Zr4CN (space group I41md, tetragonal), (3 1 0) slab / r2SCAN / adsorption energy of the undissociated H2 molecule with the r²SCAN meta-GGA -0.30 eV
Sn3Cd2Sr3 (space group Cmcm, orthorhombic), (0 1 0) slab / r2SCAN / adsorption energy of the undissociated H2 molecule with the r²SCAN meta-GGA -0.10 eV